First-principles data

tetragonal pentamolybdenum trisilicide | r2SCAN+rVV10 | electronic DOS in a window of about ±0.4 eV centered on the Fermi energy: 0.602 states/eV per atom
WPd6Ga (P4/mmm) | r2SCAN | electronic DOS in a window of about ±0.4 eV centered on the Fermi energy: 0.611 states/eV per atom
InAl3P2As2 (Cm) | r2SCAN | mean separation ⟨d⟩ between arsenic and its 4 closest neighbors: 2.481 Å
Ni5Sn (100) surface (Cmmm), film thickness 7.3 Å | MACE-MPA-0 (machine-learned potential) | surface energy per unit area: 2.14 J/m²